First-principles data

Crystal  Space group  System  Functional  Volume [Å³ per atom]
Cd1 Li2 S2 Se1 Si1 Te1  P1  -  PET-MAD-S 1.6 (machine-learned potential)  23.5
Sr3Fe2O5  Immm  at 4 GPa  HSE06 hybrid DFT  14.0